Simulation summary

When Mo(CO)3 on Mo(110) is calculated with r2SCAN+rVV10//rev-vdW-DF2 (remark: the same calculation in rev-vdW-DF2 missed its lab check), the formation energy ΔE_f with respect to solid molybdenum and gaseous CH4, H2O and H2 is 2.81 eV.
We ran HSE06 (relaxed in HSE06) on one F atom replacing one O atom in amorphous In-Ga-Zn oxide (In:Ga:Zn atomic ratio 1:2:1) (O site, d(Ga–O) = 1.82, 1.85, 2.09 Å in the defect-free cell, E_F = E_CBM, chemical potentials from ½F2 and ½O2) (remark: a learned potential made the glass; not checked against measurements; one site in one model) and found that its energy required to form the defect in charge state +1 is -0.50 eV.
We ran rev-vdW-DF2 on Ti(CH3NCH2)(N(CH3)2)3 adsorbed on Al-terminated γ-TiAl(110) (remark: this method missed its lab check) and found that its formation energy ΔE_f with respect to solid titanium and gaseous CH4, NH3 and H2 is 4.41 eV.
When SiFCH3 adsorbed at the Ru/Si-terminated (110) face of CsCl-type RuSi is calculated with rev-vdW-DF2 (remark: this method missed its lab check), the energy of formation from CH4(g), SiH4(g), HF(g) and H2(g) is -1.97 eV.